Calculated properties

monoclinic Ba₂Te₃O₁₀ (C2/m) by r²SCAN → density 6.05 g/cm3
tetragonal La₂Ni₄ZnSn₃ (P-4m2) by r²SCAN → density 7.90 g/cm3
trigonal TiPd₂Zn₂In (P-3m1) by r²SCAN → density 8.84 g/cm3
monoclinic Ge₂Nb₂O₇ (P2₁) by r²SCAN → density 4.88 g/cm3